First-principles data

lithium silicide (Li2Si) [R-3m]
functional: r²SCAN
density ρ: 1.39 g/cm3
formation energy with respect to competing phases: 37 meV atom⁻¹
cohesion energy: 2.84 eV/atom
electronic density of states at the Fermi level N(E_F): 0.17 per eV per atom
observed: Li2Si (C2/m): density = 1.364 g/cm³